{"compound": "HfMn₂₆Co₂₇", "space_group": "Pm3̄m", "method": "r2SCAN", "volume per atom [Å3/atom]": 12}
{"compound": "Ti₄Pt₄Ge₃Sb", "space_group": "P4̄3m", "method": "r2SCAN", "volume per atom [Å3/atom]": 18}
{"compound": "LiTiIrSn", "space_group": "F4̄3m", "method": "r2SCAN+rVV10", "volume per atom [Å3/atom]": 15}
{"compound": "Al2Mo2O8(AsO4)", "space_group": "C2/c", "method": "PBE0", "volume per atom [Å3/atom]": 15}
{"compound": "Ti₁₆Ni₄₈C", "space_group": "P3m1", "system": "nonmagnetic calculation", "method": "r2SCAN", "volume per atom [Å3/atom]": 11}
{"compound": "ordered PtGe₀.₅Si₀.₅", "space_group": "Pmc2₁", "method": "r2SCAN", "volume per atom [Å3/atom]": 16}
{"compound": "CdBe4Te5", "space_group": "Cmc21", "method": "r2SCAN+rVV10", "volume per atom [Å3/atom]": 24}
{"compound": "Li2HgSiTe2S2", "space_group": "C2", "method": "r2SCAN", "volume per atom [Å3/atom]": 25}